Simulation summary

When the Ga-N pair (Ga_As–N_As) in zinc-blende GaAs (space group F-43m, cubic) (charge -1, spin 1/2, about C1 symmetry, nucleus: As with 4 Ga at 2.46 to 2.51 Å, 3.88 Å from the atom with the most spin) is calculated with HSE06, the arsenic-75 quadrupolar coupling constant CQ is 27.6 MHz, the EFG asymmetry parameter η is 0.18, the Voronoi spin population of the atom is 0.060 electrons, the s-projected spin magnetization within the atom's PAW sphere is 0.003 electrons, the l = 1 component of the spin population in the atom's PAW sphere is 0.030 electrons and the Nd↑ − Nd↓ in the atom's PAW sphere is 0.001 electrons.